First-principles data

compound  symmetry  system  theory  remark  result
YSi₃  I4/mmm  substitutional Mn impurity at the Y site (17-fold site), 1/8 substitution  HSE06  -  substitution energy 2.72 eV
CdHgSe₂  Cm  -  HISS  -  theoretical smallest direct gap 0.949 eV
Zr₂S₃ (010)  C2/m  21.4 Å thin film  r2SCAN+SOC  -  density of states within about 0.2 eV of the Fermi level 0.368 states/eV per atom
AlB2-type zirconium diboride  -  substitutional S impurity at the B site, 1/16 substitution  PET-MAD-S 1.6 (machine-learned potential)  -  substitution energy 2.43 eV
double perovskite MgLa₂RhO₆ (010)  -  5.6 Å thin film  r²SCAN  -  largest spin moment on one atom 0.533 μB
SiGe3O8  P-4  -  HSE06+BSE  -  median energy of the optical transitions 9.982 eV
In₂B₂₅P₂₇  R3m  far configuration  GGA-PBEsol  -  interaction energy of the pair (negative for attraction) -0.930 eV
Sn₆SSe₅  C2/m  -  HSE06  doubtful: it includes the strain energy of another functional's geometry  formation energy -0.38 eV per atom
VAl₂Fe  Fmmm  -  PBEsol+SOC  -  magnetic moment 0.84 μB per atom
InGa₅Te₃Se₃  -  neutral Se-on-Te antisite (site 1 of 3) in a sheet, 36 atoms/cell  r²SCAN  -  electron affinity 3.56 eV
Ni3Cu4  C2/m  (100) surface, 12.3 Å film  GGA-PBEsol  -  work function 4.75 eV
YScPd (10-10)  P-62m  18.3 Å thin film  HSE06  doubtful: it includes the strain energy of another functional's geometry  surface energy 1.23 J/m²
TaPt (110)  Cmcm  10.8 Å thin film  r²SCAN  -  mean distance to the nearest neighbour 2.653 Å; distance between the film's outermost nuclei 9.636 Å; shortest distance between two atoms 2.614 Å
Li2MnBr5  Cm  -  HSE12  -  theoretical widest gap near the Fermi level 2.511 eV; theoretical gap between filled and empty levels 1.931 eV; largest spin moment on one atom 4.070 μB
ScZrPtPd  -  slab model of the (110) surface, thickness of about 9 Å, with substitution of the outermost Pd by Ni  GGA-PBEsol  -  density of states within about 0.2 eV of the Fermi level 0.828 states/eV per atom
NiC4N2H8O4  C2/m  sheet, 1 layer  HSE06  -  electron effective mass 2.55 electron masses
Y₃Sc₂InN₆ (010)  Cmmm  14.2 Å thin film  GAM  -  theoretical smallest direct gap 0.269 eV
LaCuIn₂  -  slab model of the (001) surface, about 11 Å thick, orientation given in the ordered crystal's axes, with cadmium in place of the outermost indium  GGA-PBEsol  -  mean distance to the nearest neighbour 2.851 Å; height between the outermost atoms 10.00 Å; distance from a replaced site to the nearest atom of the rest of the film 2.868 Å
VW (110)  Fd-3m  8.7 Å thin film  AM05  -  density of states within about 0.2 eV of the Fermi level 1.017 states/eV per atom
In3SbS6  P21/m  -  r2SCAN+SOC  -  hole mass (harmonic mean over directions) 2.640 m_e
CrMn5Fe2  I4/mmm  neutral Fe-on-Mn antisite (next to 2 Cr, 4 Fe and 6 Mn), 32-atom cell  r2SCAN+rVV10  doubtful  spin polarisation near the Fermi level -36.11 %; net spin moment of the cell 73 μB; largest spin moment on one atom 3.587 μB
Ba4SnGe3O12  P1  -  HSE06  -  theoretical band gap 4.69 eV
Mg₂Pd₃Sn₃  P6₃/mcm  substitutional Pb impurity at the Mg site, 1/8 substitution  r2SCAN+SOC  doubtful: it includes the strain energy of another functional's geometry  substitution energy 1.58 eV
Sb₂SnTeSe₄  P1  -  rev-vdW-DF2  -  formation energy -0.13 eV per atom